Q: What does HSE06 on r²SCAN+rVV10 geometries give for wurtzite Al0.67Sc0.33N with In on 8.33% of the cation sites (stress-free, one quasi-random Al28Sc16In4N48 cell, lowest unconstrained path found for polarization reversal in 48 formula units)?
A: The calculated band-gap energy (at the transition state) is 3.88 eV.

Q: What does HSE06 on r²SCAN+rVV10 geometries give for layered hexagonal AlN co-doped with 8.33 cat% B and 8.33 cat% Lu, held flat (zero stress, one Al40B4Lu4N48 special quasirandom structure (SQS)) (remark: this method missed its lab check)?
A: The calculated band-gap energy (counting any defect levels) is 3.93 eV.

Q: What does DFT-HSE06 give for tetragonal (P42/nmc) Hf0.5Zr0.5O2 with Gd on 3.12% of the cation sites and F on 1.56% of the anion sites (stress-free, one quasi-random Zr16Hf15GdO63F cell) (remark: not checked against measurements; 4f levels left out)?
A: The calculated band-gap energy (counting any defect levels) is 5.95 eV.

Q: What does HSE06 on r²SCAN+rVV10 geometries give for layered hexagonal GaN co-doped with 25 cat% Zn and 25 cat% Si, held flat (zero stress, one Ga24Zn12Si12N48 special quasirandom structure (SQS)) (remark: this method missed its lab check)?
A: The calculated band-gap energy (counting any defect levels) is 2.39 eV.

Task: estimate the DFT-PBEsol result for wurtzite GaN with Sc on 25% of the cation sites, with the dopants filling whole columns along c (stress-free, Ga36Sc12N48 cell) (remark: the same calculation in HSE06 missed its lab check).
Answer: calculated band-gap energy (counting any defect levels) 2.40 eV

Q: What does optB86b-vdW give for a 180°-twisted bilayer with a lower WSe2 layer on AbA sites and an upper MoSe2 layer on BaB sites (stacking written from the bottom layer up, anion sites capitalized, lattice mismatch fully accommodated by strain) (remark: not checked against measurements)?
A: The calculated band-gap energy is 1.24 eV.

Task: estimate the DFT-HSE06 result for Ca and Sn co-doped wurtzite AlN (4.17% and 4.17% of cation sites, respectively) (zero stress, one Al44Ca2Sn2N48 special quasirandom structure (SQS)) (remark: this method missed its lab check).
Answer: calculated band-gap energy (counting any defect levels) 4.41 eV

Task: estimate the DFT (LDA) result for Mg-doped zinc-blende ZnO (75% of cations replaced) (zero stress, one Mg36Zn12O48 special quasirandom structure (SQS)) (remark: the same calculation in HSE06 missed its lab check).
Answer: calculated band-gap energy (counting any defect levels) 2.59 eV